Simulation summary

r2SCAN+U run on Mn2Te3O8 in C2/c finished: density = 4.99 g/cm³, energy above competing phases = -18 meV/atom
r2SCAN run on PrCo2B2 in I4/mmm finished: density = 7.23 g/cm³, energy above competing phases = -66 meV/atom, states at Fermi level = 0.38 per eV per atom